When the lanthanum europium uranium nitride LaEu₂UN₄ (Fmm2) is calculated with DFT (r2SCAN), the net spin moment is 1.86 μ_B/atom.
When the magnesium zirconium nitride MgZr₂N (P3̄m1) is calculated with r²SCAN+rVV10, the formation energy is -0.97 eV atom⁻¹.
When the lutetium cobalt germanide Lu₂CoGe₂ (C2/m) is calculated with DFT (r2SCAN), the calculated band-gap energy is 0.00 eV.
We ran r²SCAN+rVV10 on YCN₂I (P2₁/m) and found that its calculated lowest direct bandgap is 2.03 eV.
When RbKB₂F₈ (R3̄m) is calculated with DFT (r2SCAN), the formation energy is -3.25 eV atom⁻¹.
When the rubidium gadolinium fluoride Rb₃GdF₆ (P3̄m1) is calculated with DFT (r2SCAN), the V/N is 19.5 Å3/atom.
We ran DD-r²SCANH with spin-orbit coupling on the barium palladium chloride BaPdCl₆ (R3̄m) and found that its E_g^dir − E_g (DD-r2SCANH) is 0.00 eV.
When Rb2Fe3Si2O9 (P-3m1) is calculated with DFT (r2SCAN), the formation energy is -2.19 eV atom⁻¹.
We ran DFT (r2SCAN) on MoSi2-type Ti2Pd (I4/mmm) and found that its formation energy is -0.45 eV atom⁻¹.
We ran DFT (PBE) on YCo₂ intermetallic (P4/nmm) and found that its formation energy is -0.07 eV atom⁻¹.
We ran DFT (PBE) on Cs4HgP2 (R-3m) and found that its net spin moment is 0.00 μ_B/atom.
We ran r²SCAN+rVV10 on UO₃H (Cm) and found that its largest site-resolved magnetic moment is 0.86 Bohr magnetons, its saturation magnetization is 0.00 T and its min(E_non-FM) − E_FM is -2 meV per magnetic atom.
When the lithium thallium selenide LiTlSe₂ (P3̄m1) is calculated with r²SCAN+rVV10, the V/N is 22.4 Å3/atom.
We ran r²SCAN+U on titanium dioxide (Im3̄m) and found that its ρ is 1.54 g cm⁻³ and its energy relative to competing phases is 158 meV per atom. Experimentally, TiO2 (phase not stated) has a density of 4.24 g/cm³ (given as specific gravity).
We ran r²SCAN+rVV10 on the lead iron osmium oxide Pb₂FeOsO₆ (R3) and found that its formation energy is -1.37 eV atom⁻¹.
We ran DFT (r2SCAN) on the cerium tungsten oxide CeW₄O₁₃ (I4/mmm) and found that its ρ is 7.15 g cm⁻³, its energy relative to competing phases is 133 meV per atom, its E_coh per atom is 6.46 eV atom⁻¹ and its DOS at the Fermi level is 0.13 per eV per atom.
We ran PBE linear response, Monte Carlo on FeThAsN (P4/nmm) (transition: Néel) and found that its Néel point calculated by the linear-response method is 118 K.
We ran r²SCANh on pyrite-type ZnSe2 (Pa-3) and found that its calculated lowest direct bandgap is 1.98 eV, its ρ is 5.93 g cm⁻³ and its energy relative to competing phases is 134 meV per atom.
When the rubidium sulfide RbS (Pbam) is calculated with r²SCAN+rVV10, the ρ is 3.40 g cm⁻³, the energy relative to competing phases is -34 meV per atom and the E_coh per atom is 3.06 eV atom⁻¹. In the lab, RbS (phase not stated) shows a density of 2.79 g/cm³.
We ran hybrid DFT (HSE06) on HfNF (R-3m) and found that its calculated lowest direct bandgap is 3.64 eV.
When MgMnF4 (I41md) is calculated with r²SCAN+U, the net spin moment is 0.00 μ_B/atom.
When the rubidium bismuth antimonide RbBiSb (C2/m) is calculated with r²SCAN+rVV10, the ρ is 5.93 g cm⁻³, the energy relative to competing phases is 44 meV per atom and the E_coh per atom is 2.40 eV atom⁻¹.
When C15 Laves phase Pd₂Ba (Fd3̄m) (element: H) is calculated with DFT (r2SCAN), the average H binding energy at interstitial sites is 0.19 eV atom⁻¹, the relative volume change on filling with hydrogen is 6.0 %, the energy above competing phases after full H insertion is 17 meV per atom, the volume increase per H atom is 7.7 Å^3 and the average binding energy of inserted H is 0.19 eV.
We ran r²SCAN+rVV10 on Bi2O2ICl (P4mm) and found that its net spin moment is 0.00 μ_B/atom.